Crystal, Symmetry, Case, Theory, Result, expt.
B1 F4 Ga1, "Pnma, no. 62", -, r²SCAN, root-mean-square displacement of fluorine atoms along a at 298 K 0.244 angstrom; √⟨u_b²⟩ of F at 298 K 0.222 angstrom; r.m.s. amplitude of thermal vibration of F along the c-axis at T = 298 K 0.233 angstrom, -
Ni3 Sn4, "C2/m, no. 12", -, r²SCAN, average linear thermal expansion coefficient at 100 K 9.9 10⁻⁶/K; average linear thermal expansion coefficient at 200 K 12.9 10⁻⁶/K; average linear thermal expansion coefficient at 300 K 13.7 10⁻⁶/K; average linear thermal expansion coefficient at 400 K 14.0 10⁻⁶/K; average linear thermal expansion coefficient at 500 K 14.2 10⁻⁶/K; average linear thermal expansion coefficient at 700 K 14.4 10⁻⁶/K, linear thermal expansion coefficient 14 10⁻⁶/K
MgH2P2O6·4H2O, "P-1, no. 2", -, r²SCAN+rVV10, specific heat cv at 298 K 1.16 J/g·K, -
K2Au2SnS4, P-1, holes, HSE06+SOC, peak relaxation-time-normalized power factor at 300 K 4.4 ×10¹⁰ W/(m K² s); peak relaxation-time-normalized power factor at 600 K 8.2 ×10¹⁰ W/(m K² s); peak relaxation-time-normalized power factor at 900 K 9.6 ×10¹⁰ W/(m K² s), -